Task: estimate the harmonic transition-state theory on r2SCAN+rVV10//rev-vdW-DF2 result for H loss from adsorbed CH3CH(CH3)OH to give CH3C(CH3)OH* and H* on Ru(0001) after preadsorption of 1.9 C5H5 per nm² (1.59 nm² cell) (remark: the same calculation in rev-vdW-DF2 missed its lab check on clean surfaces' barriers; may be too fast, as any rise to the separated fragments isn't counted).
Answer: log₁₀ of the forward rate constant kf (s⁻¹) at 200 °C 3.8, log₁₀ of the forward rate constant kf (s⁻¹) at 300 °C 5.3 and log₁₀ of the forward rate constant kf (s⁻¹) at 400 °C 6.3

Task: estimate the harmonic transition-state theory on r2SCAN+rVV10//rev-vdW-DF2 result for the reaction Rh(CH2CHCHCH2)(Cp)* → Rh(CH2CHCHCH2)* + (Cp)* on Rh(211) precovered with 7.9 NH per nm² (1.78 nm² cell) (remark: the same calculation in rev-vdW-DF2 missed its lab check on clean surfaces' barriers; the slab's lower magnetic state isn't used; may be too fast, as any rise to the separated fragments isn't counted).
Answer: log₁₀ of the forward rate constant kf (s⁻¹) at 200 °C 12.3, log₁₀ of the forward rate constant kf (s⁻¹) at 300 °C 12.2, log₁₀ of the forward rate constant kf (s⁻¹) at 400 °C 12.2 and log10 of the reactive sticking probability at 300 °C, assuming no blocking by the layer 0.0

Q: What does harmonic transition-state theory on RPBE//rev-vdW-DF2 give for the reaction HCOOH* → COOH* + H* on Mo(110) precovered with 2.7 CH2CHCH2 per nm² (1.12 nm² cell) (remark: the barrier may be far too high, as the path may not begin at the reactant's lowest pose)?
A: The log₁₀ of the forward rate constant kf (s⁻¹) at 200 °C is 11.7, the log₁₀ of the forward rate constant kf (s⁻¹) at 300 °C is 12.0 and the log₁₀ of the forward rate constant kf (s⁻¹) at 400 °C is 12.3.

Q: What does harmonic transition-state theory on optB88-vdW//rev-vdW-DF2 give for the reaction Ir(EtCp)(chd)* → Ir(cyclo[C(CHCH3)CHCHCHCH])(chd)* + H* on Ir(211) precovered with 7.7 NH per nm² (1.82 nm² cell, chd: 1,3-cyclohexadiene) (remark: the same calculation in rev-vdW-DF2 missed its lab check on clean surfaces' barriers; an adsorbate's ring lies on the surface, and has nearly left its metal; may be too fast, as any rise to the separated fragments isn't counted)?
A: The log₁₀ of the forward rate constant kf (s⁻¹) at 200 °C is 3.4, the log₁₀ of the forward rate constant kf (s⁻¹) at 300 °C is 5.1 and the log₁₀ of the forward rate constant kf (s⁻¹) at 400 °C is 6.3.